NiV2O6 (C2/c) by r2SCAN+U (remark: without scattering by spins) → lattice thermal conductivity along a at 300 K by the Boltzmann equation in r2SCAN+U 2.72 W/(m K), lattice thermal conductivity along b at 300 K by the Boltzmann equation in r2SCAN+U 2.71 W/(m K), lattice thermal conductivity along c at 300 K by the Boltzmann equation in r2SCAN+U 4.22 W/(m K), lattice thermal conductivity in its best direction at 300 K by the Boltzmann equation in r2SCAN+U 4.23 W/(m K), mean lattice thermal conductivity with one isotope of each element at 300 K by the Boltzmann equation in r2SCAN+U 3.11 W/(m K)
Y3InO6 (R-3) by hybrid DFT (HSE06) → volume 14 Å³/atom
AlPO4 (I-4) by DFT (r2SCAN) → calculated band gap 6.5 eV; vs expt.: AlPO4 (phase not stated): optical gap 8.1 eV
YScV2O8 (I-4m2) by r2SCAN+U → shear modulus 54 GPa, Young's modulus 145 GPa
PrRu2Al10 (Cmcm) by r2SCAN, from the optical spectrum → plasma energy of the free electrons 2.23 eV
zinc-blende ZnSe (F-43m) by PBEsol, with HSE06's band energies → acoustic phonons' share of the electrons' resistance, to the nearest 5% 0.00 %, momentum relaxation time of electrons 60 fs, electron mobility from full matrix elements, along the best axis 740 cm²/(V s), size of the Seebeck coefficient with 10¹⁸ electrons per cm³, by that model 210 μV/K, electrons' density-of-states mass on HSE06's bands 0.14 mₑ, acoustic phonons' share of the holes' resistance, to the nearest 5% 5 %
BaWN3 (P2_1/c) by DFT (r2SCAN) → density 7.18 g/cm³, energy above competing phases 39 meV/atom, cohesive energy 5.66 eV/atom
Ruddlesden-Popper Ba2SnO4 (I4/mmm) by r2SCAN+rVV10 → shear modulus 57 GPa, Young's modulus 147 GPa